DFT results

* CuAuSn (space group I4/mmm), point defect Pd_Cu, 1 in every 10 substituted: r²SCAN+SOC mean density of states in a window of roughly ±0.4 eV centred on E_F 0.303 states/eV per atom
* Ru3CuAl4 (space group P4/mmm), Zn substituting for Al, 25% Zn: DFT-LDA mean density of states in a window of roughly ±0.4 eV centred on E_F 0.596 states/eV per atom
* TiHfZr7 (space group P-6m2): AM05 mean density of states in a window of roughly ±0.4 eV centred on E_F 1.043 states/eV per atom, mixing energy relative to TiZr8 and TiHf8 in the P6/mmm structure -14.93 meV per atom
* AgGa7 (space group Fm-3m), point defect Si_Ga (next to 12 Ga), 1 in every 28 substituted: SG4 (remark: doubtful) mean density of states in a window of roughly ±0.4 eV centred on E_F 0.390 states/eV per atom